orthorhombic Ni₂GaGe₂ in Pmmn, #59 was studied in DFT-PBEsol, where its mean density of states in a window of roughly ±0.2 eV centred on EF equals 0.357 states/eV per atom. Within DFT-PBEsol, a (001)-oriented surface of monoclinic TiTa₂Nb₆ in C2/m, #12 (15.1 Å thick film) is found to have a mean density of states in a window of roughly ±0.2 eV centred on EF of 1.417 states/eV per atom. trigonal Ru₂CoNi₃ in P3m1, #156 was studied in DFT-PBEsol, where its mean density of states in a window of roughly ±0.2 eV centred on EF equals 1.533 states/eV per atom, its spin polarization P close to the Fermi level equals -41.64 %, its modulus of rigidity (Hill average) equals 107.8 GPa, its Young's modulus (Voigt–Reuss–Hill average) equals 283.1 GPa, its c11 equals 421.7 GPa and its c12 equals 191.9 GPa. A (101)-oriented surface of tetragonal Ta₄NiP in P4/mcc, #124 (7.6 Å thick film) was studied in DFT (LDA), where its mean density of states in a window of roughly ±0.2 eV centred on EF equals 0.948 states/eV per atom. A (010)-oriented surface of orthorhombic Hf₃P in Cmcm, #63 (15.4 Å thick film) was studied in DFT-r2SCAN, where its mean density of states in a window of roughly ±0.2 eV centred on EF equals 0.811 states/eV per atom. Within DFT (LDA), a (001)-oriented surface of tetragonal Ag₈Sn in I4/mmm, #139 (6.1 Å thick film) (remark: doubtful) is found to have a mean density of states in a window of roughly ±0.2 eV centred on EF of 0.256 states/eV per atom. The (110) surface of MgSc4Al5 in P4/mmm (8.9 Å film) was studied in HSE12s, where its mean density of states in a window of roughly ±0.2 eV centred on EF equals 0.554 states/eV per atom. Within r2SCAN+SOC, a (112̄0)-oriented surface of trigonal BaSc₂S₃ in P3̄m1, #164 (7.6 Å thick film) is found to have a mean density of states in a window of roughly ±0.2 eV centred on EF of 0.551 states/eV per atom.